We ran PET-OMat-S (machine-learned potential) on a neutral ruthenium vacancy defect in RuCs2Cl5Br (space group I4mm, #107) (36-atom cell, from the pure elements) and found that its formation energy E_f is 3.3 eV.
We ran HSE on a neutral H interstitial in Zr3B4 (space group Immm) (35-atom cell, B-rich) (remark: doubtful: it includes the strain energy of another functional's geometry) and found that its formation energy E_f is -0.9 eV.
When a neutral interstitial hydrogen atom in Sn3AuPt4La2 (space group P-4m2, #115) (30-atom cell, from the pure elements) is calculated with WC (remark: doubtful: it includes the strain energy of another functional's geometry), the formation energy E_f is -0.2 eV.
We ran MS-B86bl on a neutral tin vacancy defect (site 2 of 2) in Sn4PbMgSe6 (space group P2/m, #10) (24-atom cell, from the pure elements) and found that its formation energy E_f is 0.4 eV.
We ran r²SCAN on a neutral copper vacancy defect (next to 8 Al and 3 Pt) in Al6Cu2NiPt (space group P3m1, #156) (30-atom cell, from the pure elements) and found that its formation energy E_f is 0.8 eV.
When neutral antisite lead on the cadmium sublattice in CdPbSrO2Cl2 (space group Cm, #8) (28-atom cell, from the pure elements) is calculated with BEEF-vdW (remark: doubtful: it includes the strain energy of another functional's geometry), the formation energy E_f is 0.8 eV.
When a neutral palladium vacancy defect (11-fold site) in AgPd7Se2 (space group I4/mmm, #139) (30-atom cell, from the pure elements) is calculated with PET-OMAD-S (machine-learned potential), the formation energy E_f is 0.8 eV.
When a neutral zinc vacancy defect (site 1 of 4) in Zn8PdZr3 (space group Cm, #8) (36-atom cell, from the pure elements) is calculated with BEEF-vdW (remark: doubtful: it includes the strain energy of another functional's geometry), the formation energy E_f is 0.7 eV.
When a neutral nitrogen vacancy defect (6-fold site) in Ta3TiMg3N8 (space group R-3m, #166) (30-atom cell, from the pure elements) is calculated with r²SCAN, the formation energy E_f is 3.9 eV.
When neutral antisite lanthanum on the palladium sublattice in Al4Cu3PdLa2 (space group P-4m2, #115) (40-atom cell, from the pure elements) is calculated with PET-OMat-S (machine-learned potential), the formation energy E_f is 2.5 eV.
When a neutral calcium vacancy defect (site 2 of 3) in VCa5O6 (space group C2/m, #12) (36-atom cell, from the pure elements) is calculated with HSE (remark: not the ground state; doubtful: it includes the strain energy of another functional's geometry), the formation energy E_f is 2.7 eV.
When a neutral interstitial lithium atom in ordered HfS0.75SeTe0.25 (space group Pm, #6) (24-atom cell, from the pure elements) is calculated with TM (remark: doubtful: it includes the strain energy of another functional's geometry), the formation energy E_f is -1.5 eV.